Simulation summary

intermetallic ZrMoMn2Ru4 in R-3m | PET-OMat-S (machine-learned potential) | energy of formation: -0.1 eV per atom
Th2GaH4 in I4/mcm | DFT (r2SCAN) | energy of formation: -0.6 eV per atom
Nb6WC2N5 in P3m1 | DFT (PBEsol) | energy of formation: -1.0 eV per atom
tin titanium oxide SnTi2O6 in C2 | DFT (PBEsol) | energy of formation: -2.4 eV per atom
Ga3PAs2 in P63mc | PET-OMat-S+D3(BJ) (machine-learned potential) | energy of formation: -0.3 eV per atom
zinc-blende NbN in F-43m | DFT (PBE) | energy of formation: -0.7 eV per atom [measured: NbN (hexagonal): formation enthalpy = -56.8 kcal/mol]
ordered Ba0.5Sr0.5Hf0.5Ti0.5O3 in Pmmm | DFT (PBE) | energy of formation: -3.2 eV per atom
intermetallic AuCu3Sn4 in C2/m | DFT (LDA) (remark: doubtful: it includes the strain energy of another functional's geometry) | energy of formation: -0.1 eV per atom
BaMgIrO4 in I4mm | MACE-MPA-0 (machine-learned potential) | energy of formation: -1.7 eV per atom
MgSiO3 perovskite | DFT (r2SCAN) | energy of formation: -2.9 eV per atom [measured: formation enthalpy = -1445.1 kJ/mol (perovskite (orthorhombic), 298 K)]
HfSeTe in P-6m2 | PET-OMAD-S (machine-learned potential) (remark: doubtful: it includes the strain energy of another functional's geometry) | energy of formation: -0.9 eV per atom
intermetallic HfSn in R-3m | DFT (PBEsol) | energy of formation: -0.2 eV per atom
Hf2TaCN2 in Pm | PET-MAD-S 1.6 (machine-learned potential) | energy of formation: -1.5 eV per atom
Cs2SnBrI5 in I4mm | DFT (LDA) | energy of formation: -1.3 eV per atom
Ag2SiO3 in Cmcm | r2SCAN+rVV10 (remark: doubtful: it relaxed to a cell whose proportions differ from the given one's by over 8%) | energy of formation: -1.6 eV per atom
monoclinic BaBiO3 in C2/m | DFT (PBE) | energy of formation: -1.8 eV per atom